Simulation summary

Task: estimate the DFT-r2SCAN result for KCaBiF6 (Cmcm, no. 63).
Answer: energy of formation -3.24 eV per atom